{"formula": "La3ZnO", "sg": "Cmcm, #63", "xc": "r²SCAN+rVV10, with independent particles", "extinction coefficient κ of the film at a wavelength of 193 nm": 1.39, "film n at 193 nm": 1.22}
{"formula": "Cr5S8", "sg": "C2/m, #12", "xc": "r²SCAN, with independent particles", "extinction coefficient κ of the film at a wavelength of 193 nm": 1.63, "film n at 193 nm": 1.44}
{"formula": "Sm2Rh3Ge", "sg": "R-3m, #166", "xc": "r²SCAN, with independent particles", "extinction coefficient κ of the film at a wavelength of 193 nm": 2.09, "film n at 193 nm": 1.43, "absorber thickness for OD = 3 at λ = 193 nm [nm]": 52}
{"formula": "BaDy2NiO5", "sg": "Immm, #71", "xc": "r²SCAN+U with the gap of HSE06, with independent particles", "extinction coefficient κ of the film at a wavelength of 193 nm": 0.41, "film n at 193 nm": 2.43}
{"formula": "La6CoPb2", "sg": "Fm-3m, #225", "xc": "r²SCAN, with independent particles", "extinction coefficient κ of the film at a wavelength of 193 nm": 2.08, "film n at 193 nm": 0.53}
{"formula": "Mo3Fe3C", "sg": "Fd-3m, #227", "xc": "r²SCAN, with independent particles", "extinction coefficient κ of the film at a wavelength of 193 nm": 2.31, "film n at 193 nm": 1.47, "absorber thickness for OD = 3 at λ = 193 nm [nm]": 47}
{"formula": "Gd5Ru2O12", "sg": "C2/m, #12", "xc": "r²SCAN with the gap of HSE06, with independent particles", "extinction coefficient κ of the film at a wavelength of 193 nm": 0.71, "film n at 193 nm": 2.50}
{"formula": "Ag6InF12", "sg": "R-3, #148", "xc": "r²SCAN with the gap of HSE06, with independent particles", "extinction coefficient κ of the film at a wavelength of 193 nm": 0.27, "film n at 193 nm": 1.63}
{"formula": "CaGdSb", "sg": "I4/mmm, #139", "xc": "r²SCAN, with independent particles", "extinction coefficient κ of the film at a wavelength of 193 nm": 2.02, "film n at 193 nm": 1.27, "absorber thickness for OD = 3 at λ = 193 nm [nm]": 55}
{"formula": "V12CoGa3", "sg": "Pmmm, #47", "xc": "r²SCAN, with independent particles", "extinction coefficient κ of the film at a wavelength of 193 nm": 2.12, "film n at 193 nm": 1.26, "absorber thickness for OD = 3 at λ = 193 nm [nm]": 52}
{"formula": "NdGeH", "sg": "Cmcm", "xc": "r²SCAN, with independent particles", "extinction coefficient κ of the film at a wavelength of 193 nm": 2.07, "film n at 193 nm": 1.50}
{"formula": "PrCO", "sg": "C2/m, #12", "xc": "r²SCAN with the gap of HSE06, with independent particles", "extinction coefficient κ of the film at a wavelength of 193 nm": 0.99, "film n at 193 nm": 2.96}
{"formula": "Fe2CoCu", "sg": "I4/mmm", "xc": "r²SCAN, with independent particles", "extinction coefficient κ of the film at a wavelength of 193 nm": 1.79, "film n at 193 nm": 1.19}
{"formula": "ZnRuO4", "sg": "P2/c, #13", "xc": "r²SCAN with the gap of HSE06, with independent particles", "extinction coefficient κ of the film at a wavelength of 193 nm": 1.19, "film n at 193 nm": 2.18}
{"formula": "MgVO3", "sg": "P-1, #2", "xc": "r²SCAN+U with the gap of HSE06, with independent particles", "extinction coefficient κ of the film at a wavelength of 193 nm": 0.92, "film n at 193 nm": 2.20}
{"formula": "Mn3Fe", "sg": "Immm, #71", "xc": "r²SCAN, with independent particles", "extinction coefficient κ of the film at a wavelength of 193 nm": 2.00, "film n at 193 nm": 1.04, "absorber thickness for OD = 3 at λ = 193 nm [nm]": 56}
{"formula": "ZrNi4In", "sg": "F-43m, #216", "xc": "r²SCAN, with independent particles", "extinction coefficient κ of the film at a wavelength of 193 nm": 1.85, "film n at 193 nm": 1.11, "absorber thickness for OD = 3 at λ = 193 nm [nm]": 60}
{"formula": "ZnNiGeO4", "sg": "P4122", "xc": "r²SCAN+U with the gap of HSE06, with independent particles", "extinction coefficient κ of the film at a wavelength of 193 nm": 0.42, "film n at 193 nm": 2.23}
{"formula": "perovskite RbMnF3", "sg": "Pm-3m", "xc": "r²SCAN+rVV10 with the gap of HSE06, with independent particles", "extinction coefficient κ of the film at a wavelength of 193 nm": 0.03, "film n at 193 nm": 1.70}
{"formula": "Ti4AgCdC2", "sg": "P-6m2, #187", "xc": "r²SCAN, with independent particles", "extinction coefficient κ of the film at a wavelength of 193 nm": 2.31, "film n at 193 nm": 1.58}
{"formula": "In2V2O7", "sg": "C2/m, #12", "xc": "r²SCAN with the gap of HSE06, with independent particles", "extinction coefficient κ of the film at a wavelength of 193 nm": 1.12, "film n at 193 nm": 2.55}
{"formula": "MnNi5", "sg": "Cmmm", "xc": "r²SCAN, with independent particles", "extinction coefficient κ of the film at a wavelength of 193 nm": 1.87, "film n at 193 nm": 0.99, "absorber thickness for OD = 3 at λ = 193 nm [nm]": 61}
{"formula": "SrLa2O4", "sg": "Fd-3m, #227", "xc": "r²SCAN with the gap of HSE06, with independent particles", "extinction coefficient κ of the film at a wavelength of 193 nm": 0.54, "film n at 193 nm": 2.48}
{"formula": "CsHgTl", "sg": "C2/m, #12", "xc": "r²SCAN, with independent particles", "extinction coefficient κ of the film at a wavelength of 193 nm": 1.03, "film n at 193 nm": 0.73, "absorber thickness for OD = 3 at λ = 193 nm [nm]": 111}